Formula, Symmetry, Case, Theory, Remark, Result, measured
Li2LuIn, Fm-3m, "(110) facet, 4.8 Å thick layer", SevenNet-l3i5 (machine-learned potential), -, surface energy 0.5 J/m², -
PtNiAl3, Cm, under -0.5% of biaxial strain in the (11-20) plane, r2SCAN+rVV10, -, density of states within about 0.4 eV of the Fermi level 0.218 states/eV per atom, -
Si2CGe, P3m1, "B substituting for C, 1 in 9", DFT (PBE), -, density of states within about 0.4 eV of the Fermi level 0.178 states/eV per atom, -
W3MoS8, Imm2, -, PBE+D3(BJ), -, lattice constant a 3.153 Å; lattice constant b 24.23 Å; lattice constant c 5.461 Å, -
RuFe2Ni, P4/mmm, -, LDA (VWN), -, density of states within about 0.2 eV of the Fermi level 1.830 states/eV per atom; spin polarisation near the Fermi level -24.76 %; largest spin moment on one atom 2.536 μB, -
palladium (Pd), -, "(111) facet, 18.2 Å thick layer", DFT (PBE), -, surface energy 1.3 J/m², "Pd (fcc, Fm-3m): mean surface energy = 2.1 J/m²"
tetrachlorotitanium (TiCl4), P2/c, -, DFT-LDA, -, energy of formation -1.8 eV per atom, -
ordered Cd0.4Zn0.6S, R3m, "(11-20) facet, 7.8 Å thick layer", PBEsol+D3(BJ), -, theoretical band gap 2.4 eV, -
monoclinic caustic soda, -, "(010) facet, 5.1 Å thick layer", HSE06@PBE, -, ionization potential 5.7 eV, -
Cd3SeTe2, Imm2, -, WC, doubtful: it includes the strain energy of another functional's geometry, energy of formation -0.4 eV per atom, -
CdHgZnTe3, Imm2, "(100) facet, 9.0 Å thick layer", DFT-LDA, -, ionization potential 5.2 eV, -
Co2NiSi6, P-3m1, "iron replacing cobalt, 12.5% Fe substitution", AM05, -, density of states within about 0.4 eV of the Fermi level 0.298 states/eV per atom, -
ordered Al0.5Ga0.5P0.25As0.75, Amm2, -, DFT (PBEsol), -, energy of mixing from Ga4PAs3 and Al4PAs3 in the Amm2 structure 4.268 meV/atom, -
Ti3CrCN3, Cm, "(010) facet, 7.5 Å thick layer", DFT (PBEsol), -, work function 3.7 eV, -
ordered Al0.75In0.25P, P-43m, -, CHGNet 0.3.0 (machine-learned potential), -, transverse speed of sound in a polycrystal 2.137 km/s; elastic Debye temperature 257.5 K, -
lanthanum ditelluride (LaTe2), Pma2, "(100) facet, 11.3 Å thick layer", DFT (PBEsol), -, surface energy 0.7 J/m², -
ThCu2Si2, I4/mmm, "(100) facet, 8.2 Å thick layer", r2SCAN meta-GGA, -, surface energy 1.7 J/m², -
aluminium nitride (AlN), -, "carbon replacing nitrogen, 12.5% C substitution", DFT (PBEsol), -, net spin moment of the cell 1 μB; largest spin moment on one atom 0.194 μB, -
Ru2FePb, Fm-3m, "(110) facet, 11.0 Å thick layer", DFT (PBEsol), -, mean distance to the nearest neighbour 2.590 Å; distance between the film's outermost nuclei 9.638 Å; shortest distance between two atoms 2.510 Å, -
Ag2GaSn, P-6m2, "(11-20) facet, 9.7 Å thick layer", DFT (PBE), doubtful, density of states within about 0.2 eV of the Fermi level 0.362 states/eV per atom, -
TaP4, C2/c, "(001) facet, 11.1 Å thick layer", DFT (PBE), -, work function 5.1 eV, -
wurtzite GaN, P63mc, "(11-20) surface, 11.1 Å film", DFT (PBEsol), -, electron affinity 4.1 eV, GaN (P63mc): electron affinity = 4.11 eV (n-type)
Ga2AlInO6, R3, "Sn substituting for Ga (site 1 of 2), 1 in 8", DFT (PBE), -, lattice constant a 5.198 Å; lattice constant c 13.76 Å; mean distance from the doped site to its 6 nearest neighbours 2.110 Å; change in volume per atom 2.987 %, -
SrCd, Pm-3m, -, DFT (PBEsol), -, theoretical band gap 0.0 eV, -
beta-Si3N4, P63/m, "(0001) surface, 4.4 Å film", DFT (PBEsol), -, theoretical band gap 1.2 eV, bulk Si3N4 (amorphous): band gap = 5.0 eV (approximate value)
indium monophosphide (InP), -, "(110) facet, 22.8 Å thick layer", HSE06@PBE, -, theoretical band gap 1.6 eV, "bulk InP (sphalerite, F-43m): band gap = 1.35 eV (at Γ)"
WS2, P63/mmc, "sheet, 1 layer", DFT (PBE), -, mean electron mass 0.32 electron masses, -
ilmenite-type lithium metatantalate, R-3, "(11-20) facet, 10.5 Å thick layer", DFT (PBE), -, surface energy 0.9 J/m², -
yttrium platinum bismuth (YPtBi), R3m, "neutral oxygen in an interstitial position, referenced to the elemental phases, 24 atoms per supercell, biaxial ε∥ = -1.5% in (111)", DFT (PBEsol), -, defect formation energy -1.6 eV, -
gold sesquioxide (Au2O3), Fdd2, "(010) facet, 12.8 Å thick layer", HSE06@PBE, "doubtful: the step to a band edge, which was taken from another method's bands, may not hold here", electron affinity 6.4 eV, -
AISe (AgInSe2), P4/nmm, "(100) facet, 7.8 Å thick layer", DFT (PBEsol), -, surface energy 0.4 J/m², -
ordered Mg0.5Zn0.5Te, P-4m2, "chlorine replacing tellurium, substitution level 1/16", PET-OMat-S+D3(BJ) (machine-learned potential), -, substitution energy -0.6 eV, -